Computed values

LAK on r2SCAN geometries gives a Ga atom (bonded to 4 O and 1 H; to 4 O without the defect; 1.75 Å from the defect) at an O vacancy holding one H (charge +1; as H on metal; the missing O was bonded to 1 In and 2 Ga; nearest metals Ga at 1.8 Å, Ga at 2.0 Å, In at 2.5 Å, In at 3.2 Å and Zn at 3.2 Å) in InGaZnO4 quenched into the amorphous state at 270 K ps⁻¹ (remark: such values missed their lab check; a learned potential made the glass; includes a lasting rearrangement of the glass) a quadrupole coupling C_Q of ⁷¹Ga of -32.4 MHz.